crystal; symmetry; case; theory; remark; ω_max(Γ) [1/cm]
ScZnGaGe; Pmmm, orthorhombic; -; MACE-MPA-0 (machine-learned potential); without LO-TO splitting; 245
BaCu2Si; Pmmn, orthorhombic; -; SevenNet-l3i5 (machine-learned potential); without LO-TO splitting; 329
Ni7PdSi4; I-42m; -; DFT-PBEsol; without LO-TO splitting; 428
CaAuZn2Ge; I4mm, tetragonal; -; DFT-PBEsol; without LO-TO splitting; 218
CdZn2In2O6; R3m, rhombohedral; -; DFT-r2SCAN; without LO-TO splitting; 675
SrMgAu2In2; P-3m1, trigonal; -; DFT-PBEsol; without LO-TO splitting; 191
Mg2Zn3Se4Te; R3m, rhombohedral; uniaxial [1-100] strain of -2.4%; DFT-PBEsol; without LO-TO splitting; 337
BaPt4Zn; F-43m, cubic; -; PET-OMat-S (machine-learned potential); without LO-TO splitting; 193
BaBi2O4; R-3m, rhombohedral; -; HSE06+D3; without LO-TO splitting; 701
Sc2ZrPdPt2; C2/c, monoclinic; -1% biaxial strain parallel to (001); DFT-r2SCAN; without LO-TO splitting; 237
Pt2IBr3; P1, triclinic; -; DFT-PBEsol; without LO-TO splitting; 242
TiAg2In; P4mm, tetragonal; -; DFT-HSE06; without LO-TO splitting; 218
titanium orthosilicate (TiSiO4); I4_1/a, tetragonal; -; PBEsol+SOC; without LO-TO splitting; 890
Y3AlSb4; R3m, rhombohedral; -; SevenNet-0 (machine-learned potential); without LO-TO splitting; 241
AgZnAsO4; I-4, tetragonal; -; MACE-MPA-0 (machine-learned potential); without LO-TO splitting; 782
BeZn3Te4; P3m1; -; DFT-r2SCAN; without LO-TO splitting; 457
Zr3Ga; Pm-3n; -; MACE-MPA-0 (machine-learned potential); without LO-TO splitting; 137
Zn3S2Se; P31m, trigonal; -; DFT-PBEsol; without LO-TO splitting; 323
V2Fe3Al; P4/mmm, tetragonal; -; PET-OMat-S (machine-learned potential); without LO-TO splitting; 375
BiSbSTeSe; Cm, monoclinic; (100) in-plane biaxial strain of +2%, no out-of-plane cell relaxation; rVV10; without LO-TO splitting; 205
RuCuO3; Pmmm, orthorhombic; -; MACE-MPA-0 (machine-learned potential); without LO-TO splitting; 885
BClBrI; P21/m; -; rVV10; without LO-TO splitting; 836
Ga6Se5S; P3m1, trigonal; uniaxial [1-100] strain of +0.8%; r2SCAN+D3(BJ); without LO-TO splitting; 329
In4S2Te3Se; P1; +1% biaxial strain in the (010) plane; DFT-PBEsol; without LO-TO splitting; 324